r²SCAN+rVV10 run on rutile-type TiO₂ with 1 Sb on the Ti sublattice and 1 N on the O sublattice per 16-formula-unit cell, energetically lowest arrangement found, zero-stress geometry, Fmm2 (No. 42) (remark: not checked against measurements) finished: effective coordination number (ECN) of antimony = 6, largest deviation of Sb from its ideal lattice site = 0.00 Å, largest deviation of O from its ideal lattice site = 0.05 Å, largest deviation of N from its ideal lattice site = 0.01 Å